{"formula": "oxidative addition of the H₃Si–F bond to AlH", "xc": "MP2 (Psi4)", "insertion TS energy relative to isolated reactants [kJ mol⁻¹]": 35.78, "energy change of the reaction [kJ mol⁻¹]": -177.04}
{"formula": "the insertion of SiH(NH2) into H3C-SiH3", "xc": "CCSD(T) (Psi4, jul-cc-pV(D+d)Z)", "insertion TS energy relative to isolated reactants [kJ mol⁻¹]": 131.26, "ET − ES of the attacking species [kJ mol⁻¹]": 166.74}
{"formula": "H₃Si-SnH₃ bond activation by insertion of GaBr", "xc": "MP2 (Psi4)", "insertion TS energy relative to isolated reactants [kJ mol⁻¹]": 113.32, "energy change of the reaction [kJ mol⁻¹]": -34.73, "ET − ES of the attacking species [kJ mol⁻¹]": 335.18}
{"formula": "H₃Si-GeH₃ bond activation by insertion of Ga(SH)", "xc": "CCSD(T) at the basis limit", "insertion TS energy relative to isolated reactants [kJ mol⁻¹]": 119.96, "energy change of the reaction [kJ mol⁻¹]": -60.61}